Calculated properties

At the HSE06 level, a (100) slab of orthorhombic Sr2Si5N8 (Pmn2_1) (terminated by half a layer of Si2N4 over Sr2Si3N4, from the bulk band edges) shows an electron affinity of 1.64 eV.
According to r2SCAN+rVV10, a (010) slab of orthorhombic Sr2MnSb2 (Pnma) (terminated by SrSb over Mn, from the bulk band edges) has an electron affinity of 2.95 eV.